First-principles data

r²SCAN run on InGaZnO4 in a low-density amorphous state at 4.75 g/cm³, Zn atom (neighbours O at 1.90, 1.94, 1.95 and 2.25 Å; nearest metal Ga at 3.06 Å; 2.4 Å from the defect) at interstitial H (charge +1; as a hydroxyl; nearest metals Zn at 2.4 Å, Zn at 2.4 Å, Ga at 2.7 Å, In at 2.9 Å and Zn at 3.4 Å) (remark: not checked against measurements; a learned potential made the glass; without the cell's charged background, about 0.2 eV higher per unit of positive charge; with the core hole its sign may differ) finished: initial-state Zn 1s binding-energy shift (relative to its element's mean in the defect-free film) = 0.07 eV, initial-state Zn 1s binding-energy shift (relative to the same atom without the defect) = 0.53 eV